DFT results

C₁₄H₁₂CoF₂O₆ (space group P2₁/c) by r2SCAN+rVV10 => total magnetic moment per atom 0.09 μB per atom
La2HfIn9 (space group P4/mmm) by DFT (r2SCAN) => interband part of Im ε(ω) at a photon energy of 0.5 eV 121, interband part of Im ε(ω) at a photon energy of 0.75 eV 49, interband part of Im ε(ω) at a photon energy of 1 eV 33, interband part of Im ε(ω) at a photon energy of 1.25 eV 35, interband part of Im ε(ω) at a photon energy of 1.5 eV 35, interband part of Im ε(ω) at a photon energy of 2 eV 22
GaCuPdSc (space group F4̄3m) by DFT (r2SCAN) => electronic density of states at the Fermi level N(E_F) 0.48 per eV per atom
Mo₃Ta₂ (space group P4/mmm) by DFT (r2SCAN) => cell volume per atom 16.4 Å³/atom
SrYbO₂H₂Cl₂ (space group P3m1) by DFT (r2SCAN) => convex hull distance ΔE_hull 72 meV atom⁻¹, E_coh per atom 4.39 eV/atom, mass density 4.42 g/cm3, formation enthalpy with spin-orbit coupling -2.280 eV/atom
Zn₈Pd₄Y (space group I4/mmm) by DFT (r2SCAN) => 4d orbital population per Y atom (occupied states) 2.4, centroid of the occupied Y 4d PDOS (E_F = 0) -2.45 eV, 4d orbital population per Pd atom (occupied states) 9.5, centroid of the occupied Pd 4d PDOS (E_F = 0) -3.47 eV, 3d orbital population per Zn atom (occupied states) 10, centroid of the occupied Zn 3d PDOS (E_F = 0) -7.46 eV
Ni3Pd12Cu (space group P4/mmm) by DFT (r2SCAN) => total magnetic moment per atom 0.41 μB per atom
RhZrSc (space group Cmcm) by DFT (r2SCAN) => ratio of absorption cross-section to particle volume for a small sphere suspended in water at wavelengths of 400 to 700 nm 17 μm²/μm³, ratio of absorption cross-section to particle volume for a small sphere suspended in water at wavelengths of 700 to 1350 nm 4.3 μm²/μm³
NiV₆Si (space group Pm3̄) by DFT (r2SCAN) (remark: metallic, and in good metals electrons carry most of the heat) => K/G 2.05, longitudinal wave velocity 7.28 km s⁻¹, shear sound velocity 3.95 km s⁻¹, Debye-averaged speed of sound 4.41 km s⁻¹, θ_Debye 563 K, minimum phonon thermal conductivity 1.6 W/m-K
UO2Cl (space group Cmcm) by r2SCAN+rVV10 shifted to the HSE06 gap => photon energy hν at the 1 per micron onset of direct absorption 3.52 eV, calculated absorption onset relative to the band gap 0.25 eV, photon energy hν at the 10 per micron onset of direct absorption 4.09 eV, direct contribution to the absorption coefficient at 589 nm 0.00 per μm, ideal PCE at 0.5 μm absorber thickness (direct transitions only) 1.4 %
MnCo2NiN (space group P4/mmm) by DFT (r2SCAN) => spectral reflectance R(λ) at 450 nm 50 %, spectral reflectance R(λ) at 550 nm 54 %, spectral reflectance R(λ) at 633 nm 52 %, spectral reflectance R(λ) at 650 nm 51 %
Ni₂Ti₄P₃ (space group Amm2) by DFT (r2SCAN) (remark: metallic, and in good metals electrons carry most of the heat) => K/G 1.73, longitudinal wave velocity 7.65 km s⁻¹, shear sound velocity 4.37 km s⁻¹, Debye-averaged speed of sound 4.85 km s⁻¹, θ_Debye 613 K, minimum phonon thermal conductivity 1.6 W/m-K
PdAuSn4 (space group P21/c) by DFT (r2SCAN) => Pd 4d projected DOS at the Fermi level (states/eV per Pd atom) 0.17, Au 5d projected DOS at the Fermi level (states/eV per Au atom) 0.085, Sn 5s projected DOS at the Fermi level (states/eV per Sn atom) 0.054, Sn 5p projected DOS at the Fermi level (states/eV per Sn atom) 0.44
UPd₂Na₂S₄ (space group C2/m) by DFT (r2SCAN) => total magnetic moment per atom 0.00 μB per atom
CuAsSe2 (space group Pnma) by r2SCAN+rVV10 => convex hull distance ΔE_hull 23 meV atom⁻¹, E_coh per atom 3.29 eV/atom, mass density 5.66 g/cm3
Fe₂TeSe₃ (space group Pm) by DFT (r2SCAN) => DOS at E_F with SOC 0.30 per eV per atom